Simulation summary

compound; system; method; remark; energy relative to H on the surface [eV]
H in a subsurface interstitial site of stepped Ir(211); least tightly bound of 7 adsorbed H per cell (9.6 per nm²), incorporated at its most favorable site up to 2.15 Å into the slab, with the others kept on the surface; RPBE on rescaled rev-vdW-DF2 geometries; the same calculation in rev-vdW-DF2 missed its lab check on pure metals; 1.28